DFT results

Crystal & System & Theory & Remark & log10(equilibrium coverage) of the molecularly adsorbed species at 250 °C, as a fraction of sites and with reactions neglected \\
\hline
clean Ru(0001) surface & H2O adsorbed on a full inhibitor layer of trimethoxy(propyl)silane (bound by Si(nPr)(OMe)3 → SiC6H15O3* + ½ H2; 1.9 per nm²), at a gas pressure of 10 Pa, in a 1.57 nm² simulation cell & transition-state theory on rev-vdW-DF2//r2SCAN+rVV10 & r2SCAN+rVV10 missed its lab check on layers' densities and losses & -10.5 \\
OH-terminated amorphous SiO₂ (4.1 OH nm⁻²) & (cyclopentadienyl)tris(dimethylamido)hafnium adsorbed on a full inhibitor layer of 2,2,6,6-tetramethyl-3,5-heptanedione (enol) (bound by Hthd + OH* → C11H19O2* + H2O; 1.4 per nm²), at a gas pressure of 10 Pa, in a 1.45 nm² simulation cell & transition-state theory on r2SCAN+rVV10 & not checked against measurements; one patch of a glass that a learned potential made; the reference layer relaxed to a lower form; the slab has a lower form; with estimated vibrations & -7.6 \\
clean Mo(110) surface & trimethylamine adsorbed, at a gas pressure of 10 Pa, in a 1.12 nm² simulation cell & transition-state theory on rev-vdW-DF2//r2SCAN+rVV10 & this method missed its lab check on desorption & -1.9 \\
bare TiN(100) & bis(ethylcyclopentadienyl)ruthenium adsorbed on a full inhibitor layer of acetic acid (bound by AcOH → C2H3O2* + ½ H2; 5.6 per nm²), less one molecule per cell,, 1.78 nm² cell, gas at 10 Pa & transition-state theory on r2SCAN+rVV10 & not checked against measurements; its electronic state is in doubt; with estimated vibrations & -2.3 \\
a-Si₃N₄ with 4.3 NH₂/nm² and 4.3 NH/nm² & Si2H6 adsorbed, at a gas pressure of 10 Pa, in a 1.16 nm² simulation cell & transition-state theory on HSE06-D3(BJ)//r2SCAN+rVV10 & not checked against measurements; one patch of a glass that a learned potential made; the slab has a lower form & -6.2 \\
clean W(110) surface & Mo(CO)6 adsorbed on a full inhibitor layer of isopropanol (bound by iPrOH → C3H7O* + ½ H2; 4.0 per nm²), at a gas pressure of 10 Pa, in a 1.48 nm² simulation cell & transition-state theory on rev-vdW-DF2//r2SCAN+rVV10 & not checked against measurements; it binds more strongly between the inhibitors; with estimated vibrations & -10.2 \\
OH-terminated amorphous HfO₂ (6.7 OH nm⁻²) & butylphosphonic acid adsorbed, at a gas pressure of 10 Pa, in a 1.19 nm² simulation cell & transition-state theory on optB88-vdW//r2SCAN+rVV10 & not checked against measurements; one patch of a glass that a learned potential made & 0.0 \\
clean Cu(111) surface & butylsilane adsorbed, at a gas pressure of 10 Pa, in a 0.88 nm² simulation cell & transition-state theory on optB88-vdW//r2SCAN+rVV10 & not checked against measurements & -9.0 \\
OH-terminated amorphous Al₂O₃ (7.2 OH nm⁻²) & bis(ethylbenzene)molybdenum adsorbed on a full inhibitor layer of ethanol (bound by EtOH + OH* → C2H5O* + H2O; 5.4 per nm²), at a gas pressure of 10 Pa, in a 1.11 nm² simulation cell & transition-state theory on rev-vdW-DF2//r2SCAN+rVV10 & not checked against measurements; crowded by its periodic images; one patch of a glass that a learned potential made; the slab has a lower form; with estimated vibrations & -9.1 \\